Computed values

Compound  Space group  Method  Remark  Formation energy per atom [eV atom⁻¹]
NaInS2  I-42d, #122  PBEsol  -  -0.86
Ti2SeS  Imm2, #44  r2SCAN  -  -1.44
PdFe  Pm-3m, #221  LDA  not the ground state  0.17
Al4NPSb2  R3m, #160  PBE  -  -0.19
MgHg4Se2Te3  I-4m2, #119  PET-MAD-S 1.6 (machine-learned potential)  -  -0.46
AuAg2Cu3  Fmm2, #42  PBEsol  -  0.26
HfZr2Nb2N5  R3m, #160  MACE-MPA-0 (machine-learned potential)  -  -1.46
Pb2Sn2TeSSe2  P4/mmm, #123  r2SCAN  -  -0.47